Simulation summary

According to r2SCAN meta-GGA, CuNpSe2 (P21/c) has an occupied Se 4p band centre relative to the VBM of -3.55 eV.
At the r2SCAN meta-GGA level, Ba2RuIrGa6 (Fm-3m) shows a reflectivity at 450 nm of 45 %, a reflectivity at 550 nm of 44 %, a reflectivity at 633 nm of 44 % and a reflectivity at 650 nm of 43 %.
According to r2SCAN+U, MgCr2(PO4)2 (P-1) has a ΔE_hull of 81 meV/atom and a theoretical density of 3.51 g/cm³.
At the r2SCAN meta-GGA level, CaMg9Ga3 (C2/m) shows a perceptual lightness L* of 91, a CIELAB a* (+ red, − green) of 0.00, a b* value of 0.00 and a CIELAB chroma C* of 0.00.